PBEsol ΔSCF on HSE06 geometries predicts that an N atom (bonded to 1 H at 1.01 Å and 2 Si at 1.68 to 1.72 Å; 3.2 Å from the defect's centre; 5.0 Å into the amorphous Si3N4 from the other interface) at an N vacancy (charge +1; 4.2 Å into the amorphous Si3N4 from the interface) in a stack of Si3N4/Si(111) (remark: atoms' shifts narrowly missed their lab check; one small model of the interface; atoms move off their sites) has a core-level N 1s binding-energy shift (relative to the mean line inside the amorphous Si3N4 without the defect) of 0.41 eV, an initial-state part of the N 1s shift (relative to the mean line inside the amorphous Si3N4 without the defect) of 0.17 eV and a final-state (screening) part of the N 1s shift (relative to the mean line inside the amorphous Si3N4 without the defect) of 0.24 eV.

r2SCAN ΔSCF on r2SCAN+rVV10 geometries predicts that an N atom (in C4H10N; bonded to 2 C, and to Ti of the surface) of the adsorbed product of the step SiH2(NEt2)2 → SiH2(NEt2)* + NEt2* on clean (100) surface of TiN (surface coverage 0.86 nm⁻²) (remark: not checked against measurements; the program warned about the relaxation's electronic state; the product may have lower forms; the hole is probably overscreened in this small cell) has a core-level N 1s binding-energy shift (relative to N bonded to 2 C and Si in gaseous SiH2(NEt2)2, after adding the adsorbate-free surface's work function) of -2.98 eV and a final-state (screening) part of the N 1s shift (relative to N bonded to 2 C and Si in gaseous SiH2(NEt2)2, after adding the adsorbate-free surface's work function) of -2.48 eV.

r2SCAN ΔSCF predicts that the C_Si-Hf_Si complex in beta-silicon nitride (charge 0, atom: N with 1 C at 1.35 Å, 1 Si at 1.72 Å and 1 Hf at 2.04 Å, 1.3 Å from the defect) (remark: such values missed their lab check) has a core-level N 1s binding-energy shift (relative to the same site in the perfect crystal) of 0.25 eV, a core-level N 1s binding-energy shift (relative to the mean over N's sites in the perfect crystal) of -0.05 eV, an initial-state part of the N 1s shift (relative to the same site in the perfect crystal) of 0.34 eV and a final-state (screening) part of the N 1s shift (relative to the same site in the perfect crystal) of -0.09 eV.

HSE06 ΔSCF predicts that an N atom (bonded to 1 N at 1.64 Å, 2 Si at 1.78 to 1.82 Å and 1 Ga at 2.06 Å; 2.7 Å from the defect's centre; 1.3 Å into the amorphous Si3N4 from the interface at the Ga face (0001) of GaN) at an N dangling bond (backed by two Si and one Ga) (charge +1; 1.3 Å into the amorphous Si3N4 from the interface at the Ga face (0001) of GaN) in a stack of Si3N4 on the polar faces of GaN (remark: atoms' shifts narrowly missed their lab check; one small model of the interface; includes a wider rearrangement of the stack) has a core-level N 1s binding-energy shift (relative to the same atom without the defect) of 2.51 eV.

PBEsol ΔSCF on r2SCAN+rVV10 geometries gives an N atom (in C2H7N, which has no bond to the surface; bonded to H and 2 C; accepting an H bond from O, donating an H bond to O) of reacted Hf(NMe2)4 (split into C6H19HfN3 (with H from the slab, on Hf and O) and C2H7N (with H from the slab, with no bond to the surface)) on hydroxylated (-111) surface of monoclinic HfO2 (2.3 terminal OH/nm², 2.3 bridging OH/nm², 2.3 H2O/nm²) (surface coverage 0.76 nm⁻²) (remark: not checked against measurements; other products may be lower) a core-level N 1s binding-energy shift (relative to N bonded to 2 C and Hf in gaseous Hf(NMe2)4) of 1.73 eV.

r2SCAN ΔSCF on r2SCAN+rVV10 geometries gives an N atom (in a molecule with no bond to the surface; bonded to 2 C and Si; one of 2 alike) of intact adsorbed SiH(NMe2)3 on α-cristobalite SiO2(101) with 4.9 single silanols per nm² (coverage 0.61 per nm²) (remark: not checked against measurements) a core-level N 1s binding-energy shift (relative to N bonded to 2 C and Si in gaseous SiH(NMe2)3) of 0.01 eV.

r2SCAN ΔSCF gives Ca on Al's site next to a vacancy of N in wurtzite AlN in P63mc (charge -2, atom: N with 3 Al at 1.82 to 1.84 Å and 1 Ca at 2.23 Å, 2.2 Å from the defect) (remark: such values missed their lab check) a core-level N 1s binding-energy shift (relative to the perfect crystal) of -1.94 eV, an initial-state part of the N 1s shift (relative to the perfect crystal) of -1.84 eV and a final-state (screening) part of the N 1s shift (relative to the perfect crystal) of -0.10 eV.

HSE06 ΔSCF predicts that an N atom (bonded to 2 Al at 1.83 to 2.02 Å and 2 Ga at 1.90 Å; 4.6 Å from the defect's centre; 1.3 Å into the Al0.25Ga0.75N from the interface at the N face (000-1) of Al0.25Ga0.75N) at an N vacancy (charge 0; spin moment 1 μB; 5.8 Å into the Al0.25Ga0.75N from the interface at the N face (000-1) of Al0.25Ga0.75N) in a stack of Si3N4 on polar-face Al0.25Ga0.75N (remark: atoms' shifts narrowly missed their lab check; one small model of the interface; the mean of any spin-split line) has a core-level N 1s binding-energy shift (relative to the same atom without the defect) of 0.89 eV.

PBEsol ΔSCF on r2SCAN geometries gives the Al_B-C_B complex in hexagonal boron nitride (at the measured lattice, charge +1, atom: N with 1 C at 1.33 Å, 1 B at 1.46 Å and 1 Al at 1.80 Å, 1.3 Å from the defect) (remark: such values missed their lab check) a core-level N 1s binding-energy shift (relative to the perfect crystal) of 1.32 eV.

RPBE ΔSCF on r2SCAN+rVV10 geometries predicts that an N atom (bonded to 2 C and Hf; N-C 1.45 Å, N-Hf 2.04 Å) of intact adsorbed Hf(NEtMe)4 on clean Cu(111) (surface coverage 0.67 nm⁻²) (remark: not checked against measurements) has a core-level N 1s binding-energy shift (relative to N bonded to 2 C and Hf in gaseous Hf(NEtMe)4, after adding the adsorbate-free surface's work function) of -0.15 eV.

PBEsol ΔSCF on HSE06 geometries gives an N atom (bonded to 1 H at 1.00 Å and 3 Ga at 1.95 to 1.96 Å; bonded to the added H; 3.8 Å into the GaN from the interface at the N face (000-1) of GaN) at interstitial H (charge +1; 2.8 Å into the GaN from the interface at the N face (000-1) of GaN) in a stack of coherently strained Al0.25Ga0.75N on GaN(0001) (remark: atoms' shifts narrowly missed their lab check; one small model of the interface; the alloy is an ordered stand-in) a core-level N 1s binding-energy shift (relative to the same atom without the defect) of 1.08 eV, an initial-state part of the N 1s shift (relative to the same atom without the defect) of 0.70 eV and a final-state (screening) part of the N 1s shift (relative to the same atom without the defect) of 0.38 eV.

RPBE ΔSCF on r2SCAN+rVV10 geometries predicts that an N atom (in C9H17N2Zr; bonded to 2 C and Zr, and to Mo of the surface) of reacted ZrCp(NMe2)3 (split into C9H17N2Zr (on Mo and O) and C2H6N (on Mo)) on O(2×1)/Mo(110) with threefold-hollow adsorption at θ_O = 0.5 (surface coverage 0.89 nm⁻²) (remark: not checked against measurements; other products may be lower) has a core-level N 1s binding-energy shift (relative to N bonded to 2 C and Zr in gaseous ZrCp(NMe2)3, a mean over 3 such atoms, after adding the adsorbate-free surface's work function) of 0.42 eV.

r2SCAN ΔSCF predicts that the S_C-N_i complex in 4H-silicon carbide (4H polytype, charge +1, on the C site with 4 Si at 1.88 to 1.90 Å, atom: N with 1 C at 1.43 Å and 2 Si at 1.64 to 1.90 Å, part of the defect) (remark: such values missed their lab check) has a core-level N 1s binding-energy shift (relative to N on C's site at charge +1) of -2.19 eV, an initial-state part of the N 1s shift (relative to N on C's site at charge +1) of -2.29 eV and a final-state (screening) part of the N 1s shift (relative to N on C's site at charge +1) of 0.10 eV.

HSE06 ΔSCF on r2SCAN+rVV10 geometries gives an N atom (bonded to 2 C and Si) of intact adsorbed SiH2(NEt2)2 on OH-terminated amorphous InGaZnO4 (6.9 OH nm⁻²) (surface coverage 0.43 nm⁻²) (remark: not checked against measurements; one small patch, and a learned potential made the glass; the surface is metastable, as it has a lower form; at best metastable, as a reacted form is lower; a bond of the surface opens) a core-level N 1s binding-energy shift (relative to N bonded to 2 C and Si in gaseous SiH2(NEt2)2) of -1.03 eV.

r2SCAN ΔSCF on r2SCAN+rVV10 geometries predicts that an N atom (bonded to 3 F, and to Ti of the surface) of intact adsorbed NF3 on clean anatase TiO2(101) (surface coverage 0.86 nm⁻²) (remark: not checked against measurements; at best metastable, as a reacted form is lower; less sure, as electrons probably drifted into a level that the hole pulls down) has a core-level N 1s binding-energy shift (relative to N bonded to 3 F in gaseous NF3) of -1.03 eV and a final-state (screening) part of the N 1s shift (relative to N bonded to 3 F in gaseous NF3) of -2.02 eV.

PBEsol ΔSCF on r2SCAN+rVV10 geometries gives an N atom (in C4H10N; bonded to 2 C, and to Zr of the surface) of reacted Ta(NtBu)(NEt2)3 (split into C12H29N3Ta (on O and Zr) and C4H10N (on Zr)) on pristine monoclinic ZrO2(-111) (surface coverage 0.56 nm⁻²) (remark: not checked against measurements; other products may be lower) a core-level N 1s binding-energy shift (relative to N bonded to 2 C and Ta in gaseous Ta(NtBu)(NEt2)3) of -0.68 eV.